formula	space group	system	theory	result
Ca2MgS3	Immm	-	r2SCAN+D3(BJ)	hole eff. mass (directional harmonic avg.) 0.536 m0; median photon energy hν for optical transitions 7.079 eV
cubic InSrBa(110)	F-43m, no. 216	14.4 Å film	HSE06	work function 2.68 eV
hexagonal ZnCaGe(11-20)	P6_3/mmc, no. 194	4.2 Å film	HSE12	ionisation energy 3.37 eV
trigonal GaB3N3P	P3m1, no. 156	-	HSE06	average volume per atom 8.6 Å^3/atom